Calculated properties

Mn2P2O7 (C2/m), started as C2 | DFT (PBEsol) (remark: not the ground state; doubtful: it includes the strain energy of another functional's geometry) | E_form: -2.03 eV/atom
NbSiC2 (R3m) | DFT (PBEsol) | E_form: 0.12 eV/atom
Sr5OSe4 (I4/mmm) | DFT (PBEsol) | E_form: -2.09 eV/atom
AgCuBr2 (R3m) | DFT (PBE) (remark: doubtful: it includes the strain energy of another functional's geometry) | E_form: -0.34 eV/atom
P2OSe2 (P4/nmm) | PBE+D3(BJ) | E_form: -0.11 eV/atom
CuRuTi2 (P4/mmm) | DFT (r2SCAN) (remark: doubtful: it includes the strain energy of another functional's geometry) | E_form: -0.43 eV/atom
Bi3SbO7 (P-1) | DFT (PBE) | E_form: -1.34 eV/atom
MgZnAg6 (P4/mmm) | PET-OMAD-S (machine-learned potential) | E_form: -0.10 eV/atom
MgSb2TiS6 (R3) | SevenNet-l3i5 (machine-learned potential) | E_form: -0.76 eV/atom
AgBiSe2 (P3m1) | DFT (PBE) | E_form: -0.15 eV/atom [experiment: AgBiSe2 (P-3m1): formation enthalpy = -94.1 kJ/mol (298 K, EMF)]
FeSO4F (C2/c) | PBE+U | E_form: -1.99 eV/atom
In2SeS (P-3m1) | PBE+D3 | E_form: -0.58 eV/atom
InGaAsN (Pmm2) | PET-OMat-S (machine-learned potential) | E_form: -0.01 eV/atom
Ni2SO6 (P42/mnm) | PBE+U | E_form: -1.05 eV/atom
TaSi3C4 (P3m1) | DFT (LDA) (remark: doubtful: it includes the strain energy of another functional's geometry) | E_form: -0.04 eV/atom
Ga3ScC3 (P63/mmc) | DFT (PBE) | E_form: 0.06 eV/atom
SnMg4S3Te2 (I4mm) | DFT (LDA) | E_form: -1.01 eV/atom
TaTiBa2O6 (P4/mmm) | DFT (PBEsol) | E_form: -3.14 eV/atom
LiInAuSn (F-43m) | DFT (LDA) | E_form: -0.25 eV/atom
AlGa2LuS6 (R3) | DFT (PBE) | E_form: -0.96 eV/atom
NbRuO4 (Cmmm) | LAK (remark: doubtful: it includes the strain energy of another functional's geometry) | E_form: -2.15 eV/atom
CdSnO2 (P4mm) | r2SCAN+rVV10 (remark: doubtful: it includes the strain energy of another functional's geometry) | E_form: -1.18 eV/atom
In6PSb5 (P-4m2) | DFT (PBE) | E_form: -0.12 eV/atom
AlOsBa2O6 (Fm-3m) | TPSS (remark: not the ground state) | E_form: -2.35 eV/atom
CsGaOTe (Pmm2) | DFT (PBEsol) | E_form: -1.02 eV/atom
β-PbO (Pbcm), started as Pbcm | r2SCAN+rVV10 (remark: doubtful: it includes the strain energy of another functional's geometry) | E_form: -1.35 eV/atom [experiment: formation enthalpy = -218 kJ/mol (298 K, yellow form)]
Ba2SrTi3O9 (Amm2) | DFT (PBE) | E_form: -3.11 eV/atom
HfTi3Si4 (Pmmm) | DFT (PBEsol) | E_form: -0.58 eV/atom
TaHfN2 (P-6m2) | WC (remark: doubtful: it includes the strain energy of another functional's geometry) | E_form: -1.67 eV/atom
InTi2CN2 (Cm) | DFT (PBE) | E_form: -0.60 eV/atom
Al8BGe5 (R-3m) | PET-OMat-S (machine-learned potential) | E_form: 0.20 eV/atom
Ga5Sc3N8 (P3m1) | r2SCAN+SOC | E_form: -1.05 eV/atom